DFT results

* bilayer of GaSe-type GaInS2 (S-Ga-In-S from the bottom) on SnSe2 midway between AbC AccA and AbC BaaB stacking, atomic planes listed from the bottom, A/B/C for anions, layers strained to share one in-plane unit cell: DFT-LDA (remark: not checked against measurements) energy relative to AbC AccA stacking 16.14 meV per unit cell, d_int (distance between the layers' facing atomic planes) 3.081 Å, out-of-plane potential difference (top minus bottom, in vacuum) -297.8 mV
* bilayer of GaSe-type Ga2SSe (S-Ga-Ga-Se from the bottom) on ZrS2 with its upper layer shifted 7/12 of the cell's long diagonal from AbC CbbC stacking, site letters ordered from the bottom, upper-case letters for anions, strained to a shared in-plane lattice, AbC AccA configuration at 1/3: r2SCAN+rVV10 (remark: not checked against measurements) energy relative to AbC AccA stacking 16.39 meV per unit cell, d_int (distance between the layers' facing atomic planes) 3.186 Å, out-of-plane potential difference (top minus bottom, in vacuum) 227.0 mV
* bilayer of GaSe-type GaInSe2 (Se-Ga-In-Se from the bottom) on SnSe2 in AbC BaaB stacking, atomic planes listed from the bottom, A/B/C for anions, layers strained to share one in-plane unit cell: DFT-LDA (remark: not checked against measurements) energy relative to AbC AccA stacking 6.89 meV per unit cell, d_int (distance between the layers' facing atomic planes) 2.915 Å, out-of-plane potential difference (top minus bottom, in vacuum) -238.6 mV, interlayer shear mode (SM) frequency for rigid layers 15.9 1/cm, interlayer breathing mode frequency in the rigid-layer approximation 25.5 1/cm
* bilayer of GaSe-type GaInS2 (S-Ga-In-S from the bottom) on ZrS2 in AbC CbbC stacking, atomic planes listed from the bottom, A/B/C for anions, layers strained to share one in-plane unit cell: DFT-LDA (remark: not checked against measurements) energy relative to AbC AccA stacking 62.90 meV per unit cell, d_int (distance between the layers' facing atomic planes) 3.485 Å, out-of-plane potential difference (top minus bottom, in vacuum) -179.7 mV